Simulation summary

ordered Mg0.5Zn0.5O (#166) by rigid-ion Morse (force field) => structural energy difference relative to the Pna21 form -94.11 meV/atom
inverse perovskite Sr3SnO by N12 => volume 26.5 Å3/atom
Ag5PO4F2 (#38), -1.5% uniaxial strain along [100] by SOGGA => volume 13.3 Å3/atom
Hf2CAs (#194), -1% biaxial strain in the (0001) plane by r2SCAN meta-GGA => volume 15.6 Å3/atom